r²SCAN+rVV10 run on InAl₃Te₄ (P6₃mc, No. 186) finished: vib. free energy (50 K) = 29 meV per atom, vib. free energy (100 K) = 23 meV per atom, vib. free energy (200 K) = -1 meV per atom, vib. free energy (298 K) = -36 meV per atom, vib. free energy (600 K) = -185 meV per atom, vib. free energy (1000 K) = -441 meV per atom
r2SCAN run on Ca2ZnMoO6 (R3) finished: vib. free energy (50 K) = 61 meV per atom, vib. free energy (100 K) = 60 meV per atom, vib. free energy (200 K) = 50 meV per atom, vib. free energy (298 K) = 32 meV per atom, vib. free energy (600 K) = -59 meV per atom, vib. free energy (1000 K) = -236 meV per atom
r2SCAN run on Sr₃MoO₆ (R-3, No. 148) finished: vib. free energy (50 K) = 57 meV per atom, vib. free energy (100 K) = 55 meV per atom, vib. free energy (200 K) = 44 meV per atom, vib. free energy (298 K) = 25 meV per atom, vib. free energy (600 K) = -72 meV per atom, vib. free energy (1000 K) = -258 meV per atom
r2SCAN run on La₃Pt₄ (R-3, No. 148) finished: vib. free energy (50 K) = 13 meV per atom, vib. free energy (100 K) = 3 meV per atom, vib. free energy (200 K) = -32 meV per atom, vib. free energy (298 K) = -79 meV per atom, vib. free energy (600 K) = -268 meV per atom, vib. free energy (1000 K) = -579 meV per atom
r2SCAN run on Ta2FeB2 (P4/mbm) finished: vib. free energy (50 K) = 64 meV per atom, vib. free energy (100 K) = 63 meV per atom, vib. free energy (200 K) = 53 meV per atom, vib. free energy (298 K) = 36 meV per atom, vib. free energy (600 K) = -53 meV per atom, vib. free energy (1000 K) = -227 meV per atom
r2SCAN run on LiDyP₄O₁₂ (C2/c, No. 15) finished: vib. free energy (50 K) = 98 meV per atom, vib. free energy (100 K) = 97 meV per atom, vib. free energy (200 K) = 90 meV per atom, vib. free energy (298 K) = 77 meV per atom, vib. free energy (600 K) = 8 meV per atom, vib. free energy (1000 K) = -135 meV per atom
r2SCAN run on La₄Ga₆O₁₅ (Ima2, No. 46) finished: vib. free energy (50 K) = 62 meV per atom, vib. free energy (100 K) = 60 meV per atom, vib. free energy (200 K) = 49 meV per atom, vib. free energy (298 K) = 30 meV per atom, vib. free energy (600 K) = -64 meV per atom, vib. free energy (1000 K) = -244 meV per atom
r2SCAN run on HfZr₃C₄ (Pm-3m, No. 221) finished: vib. free energy (50 K) = 69 meV per atom, vib. free energy (100 K) = 68 meV per atom, vib. free energy (200 K) = 60 meV per atom, vib. free energy (298 K) = 46 meV per atom, vib. free energy (600 K) = -35 meV per atom, vib. free energy (1000 K) = -197 meV per atom
r2SCAN run on KRh₂As₂ (I4/mmm, No. 139) finished: vib. free energy (50 K) = 30 meV per atom, vib. free energy (100 K) = 26 meV per atom, vib. free energy (200 K) = 6 meV per atom, vib. free energy (298 K) = -24 meV per atom, vib. free energy (600 K) = -161 meV per atom, vib. free energy (1000 K) = -401 meV per atom
r2SCAN run on LiNb₃O₈ (Cm, No. 8) finished: vib. free energy (50 K) = 69 meV per atom, vib. free energy (100 K) = 68 meV per atom, vib. free energy (200 K) = 58 meV per atom, vib. free energy (298 K) = 42 meV per atom, vib. free energy (600 K) = -44 meV per atom, vib. free energy (1000 K) = -213 meV per atom
r2SCAN run on Na3WO4F (Pnma) finished: vib. free energy (50 K) = 57 meV per atom, vib. free energy (100 K) = 54 meV per atom, vib. free energy (200 K) = 41 meV per atom, vib. free energy (298 K) = 18 meV per atom, vib. free energy (600 K) = -88 meV per atom, vib. free energy (1000 K) = -285 meV per atom
r2SCAN run on Ca₂PtGaO₆ (P2₁/c, No. 14) finished: vib. free energy (50 K) = 63 meV per atom, vib. free energy (100 K) = 61 meV per atom, vib. free energy (200 K) = 53 meV per atom, vib. free energy (298 K) = 37 meV per atom, vib. free energy (600 K) = -50 meV per atom, vib. free energy (1000 K) = -220 meV per atom